cubic Cs2TlSbBr6 (Fm-3m), temperature: 300, doping: 18 by r2SCAN's bands with HSE06's correction to the gap (with spin-orbit coupling) => theoretical band gap with SOC (negative for band overlap) 1.12 eV
orthorhombic ScOCl (Pmmn), temperature: 600, doping: 21 by r2SCAN's bands with HSE06's correction to the gap (with spin-orbit coupling) => theoretical band gap with SOC (negative for band overlap) 5.98 eV
1T-SnSe2 (P-3m1) by r2SCAN's bands with HSE06's correction to the gap (with spin-orbit coupling) => theoretical band gap with SOC (negative for band overlap) 1.24 eV
trigonal KLiHg2As2 (P-3m1), temperature: 300, doping: 20 by r²SCAN => theoretical band gap with SOC (negative for band overlap) -0.06 eV
beta-As2Te3 (R-3m), temperature: 600, doping: 20 by r²SCAN => theoretical band gap with SOC (negative for band overlap) 0.01 eV
orthorhombic CsPbSb (Imm2), temperature: 600, doping: 20 by r2SCAN's bands with HSE06's correction to the gap (with spin-orbit coupling) => theoretical band gap with SOC (negative for band overlap) 0.85 eV
orthorhombic RbAuTe (Pmma), temperature: 600, doping: 20 by r2SCAN's bands with HSE06's correction to the gap (with spin-orbit coupling) => theoretical band gap with SOC (negative for band overlap) 1.39 eV
rhombohedral BaSn2As2 (R-3m), temperature: 600, doping: 20 by r²SCAN => theoretical band gap with SOC (negative for band overlap) 0.07 eV
hexagonal HfS2 (P63mc), temperature: 600, doping: 21 by r2SCAN's bands with HSE06's correction to the gap (with spin-orbit coupling) => theoretical band gap with SOC (negative for band overlap) 1.93 eV
orthorhombic TiSe3 (Cmcm), temperature: 600, doping: 21 by r²SCAN => theoretical band gap with SOC (negative for band overlap) 0.09 eV
rhombohedral BaSiH6 (R-3m), temperature: 600, doping: 21 by r2SCAN's bands with HSE06's correction to the gap (with spin-orbit coupling) => theoretical band gap with SOC (negative for band overlap) 3.05 eV
rhombohedral HfOS (R-3m), temperature: 300, doping: 20 by r2SCAN's bands with HSE06's correction to the gap (with spin-orbit coupling) => theoretical band gap with SOC (negative for band overlap) 3.37 eV
cubic Ba2MgCl6 (Fm-3m), temperature: 600, doping: 21 by r2SCAN's bands with HSE06's correction to the gap (with spin-orbit coupling) => theoretical band gap with SOC (negative for band overlap) 5.50 eV
Na4CuAgSb2 (C2/m), temperature: 300, doping: 18 by r2SCAN's bands with HSE06's correction to the gap (with spin-orbit coupling) => theoretical band gap with SOC (negative for band overlap) 0.95 eV
monoclinic RbCuH2 (C2/c), temperature: 600, doping: 21 by r2SCAN's bands with HSE06's correction to the gap (with spin-orbit coupling) => theoretical band gap with SOC (negative for band overlap) 2.47 eV
monoclinic NaCu3Se2 (C2/m), temperature: 300, doping: 18 by r²SCAN => theoretical band gap with SOC (negative for band overlap) 0.12 eV